DFT results

film of Zr3O(0001) (R-3c) on MgCu2(111) (Fd-3m)
functional: r2SCAN+rVV10
work of separation: 3.65 J/m²
shortest distance across: 2.56 Å
contact potential: -0.125 eV

film of Tb(0001) (P6_3/mmc) on W(111) (Pm-3n)
functional: r2SCAN+rVV10
work of separation: 4.17 J/m²
shortest distance across: 2.96 Å
contact potential: -1.10 eV

film of ZrSi2(010) (Cmcm) on TlAlF4(001) (P4/mmm)
functional: r2SCAN+rVV10
remark: this method failed a lab check: work of separation
work of separation: 0.409 J/m²

Im-3m Na(110) on Pm-3m VTc(110)
functional: r2SCAN+rVV10
work of separation: 1.45 J/m²
shortest distance across: 2.93 Å
contact potential: -1.92 eV